With PBE, we obtain for anti-NiAs-type niobium nitride (ε_biax = -2% in the (11-20) plane) an out-of-plane strain normal to (11-20) of 1.349 %. With PBEsol, we obtain for BeCd3S2Se2 in P3m1 (-0.5% biaxial strain in the (11-20) plane) an out-of-plane strain normal to (11-20) of 0.591 %. With r2SCAN, we obtain for hexagonal RuSiZr in No. 189 (ε_biax = +3% in the (11-20) plane) an out-of-plane strain normal to (11-20) of -2.233 %. With PBE, we obtain for NiAs-type PtSb (ε_biax = -2% in the (11-20) plane) an out-of-plane strain normal to (11-20) of 2.377 %. With PBE, we obtain for RbYS2 in R-3m (-1% biaxial strain in the (11-20) plane) an out-of-plane strain normal to (11-20) of 0.568 %. Calculations on trigonal indium oxide (In₂O₃) in No. 152 (ε_biax = -0.5% in the (11-20) plane) with r2SCAN yield an out-of-plane strain normal to (11-20) of 0.459 %. With PBE+D3(BJ), we obtain for trigonal Hf₂Se₆Ti in No. 164 (ε_biax = +2.4% in the (11-20) plane) an out-of-plane strain normal to (11-20) of -0.611 %. With PBEsol, we obtain for Ge6Si5C in P3m1 (-0.8% biaxial strain in the (11-20) plane) an out-of-plane strain normal to (11-20) of 0.480 %. Calculations on trigonal Co₂RuSi₆ in No. 164 (ε_biax = -1% in the (11-20) plane) with PBEsol yield an out-of-plane strain normal to (11-20) of 1.117 %. Calculations on trigonal N₃NbZr₂ in No. 164 (ε_biax = +3.6% in the (11-20) plane) with PBE yield an out-of-plane strain normal to (11-20) of -2.457 %. With PBEsol, we obtain for wurtzite cadmium sulfide in No. 186 (ε_biax = +1.2% in the (11-20) plane) an out-of-plane strain normal to (11-20) of -1.326 %. With r2SCAN, we obtain for hexagonal tantalum phosphide (TaP) in No. 187 (ε_biax = -0.75% in the (11-20) plane) an out-of-plane strain normal to (11-20) of 0.642 %. With PBE, we obtain for trigonal Al₆OZr₁₀ in No. 162 (ε_biax = -3.6% in the (11-20) plane) an out-of-plane strain normal to (11-20) of 2.804 %. Calculations on Au2CuInSn in P3m1 (-1.5% biaxial strain in the (11-20) plane) with r2SCAN yield an out-of-plane strain normal to (11-20) of 2.301 %. Calculations on trigonal ordered Mg₀.₅Zn₀.₅O in No. 156 (ε_biax = +1.5% in the (11-20) plane) with PBE yield an out-of-plane strain normal to (11-20) of -1.401 %. Calculations on Sc2In in P63/mmc (+0.5% biaxial strain in the (11-20) plane) with PBEsol yield an out-of-plane strain normal to (11-20) of -0.358 %. Calculations on hexagonal C₂InNb in No. 186 (ε_biax = +2.4% in the (11-20) plane) with PBEsol yield an out-of-plane strain normal to (11-20) of -1.986 %. With PBE, we obtain for trigonal HgN₂Si in No. 156 (ε_biax = +2.4% in the (11-20) plane) an out-of-plane strain normal to (11-20) of -1.871 %. With PBE, we obtain for trigonal N₃NbTiV in No. 156 (ε_biax = +1.6% in the (11-20) plane) an out-of-plane strain normal to (11-20) of -0.793 %. With PBEsol, we obtain for trigonal CoNiPd in No. 156 (ε_biax = +1.5% in the (11-20) plane) an out-of-plane strain normal to (11-20) of -1.028 %. With PBEsol, we obtain for InBNSb in P3m1 (+0.75% biaxial strain in the (11-20) plane) an out-of-plane strain normal to (11-20) of -0.430 %. With PBE, we obtain for rhombohedral Ga₅InN₆ in No. 146 (ε_biax = -0.8% in the (11-20) plane) an out-of-plane strain normal to (11-20) of 0.523 %. With PBEsol, we obtain for rhombohedral ordered Ge₀.₅Si₀.₅C in No. 160 (ε_biax = +1% in the (11-20) plane) an out-of-plane strain normal to (11-20) of -0.310 %. With PBE, we obtain for trigonal LuO₃Y in No. 156 (ε_biax = +2% in the (11-20) plane) an out-of-plane strain normal to (11-20) of -1.819 %.